indium aluminum phosphide (InAl2P3) [P3m1, trigonal], -3.6% equibiaxial strain in (0001)
functional: PBE
volume: 21.7 Å³ per atom

CaCNSb [R3m, rhombohedral]
functional: PBE
volume: 24.3 Å³ per atom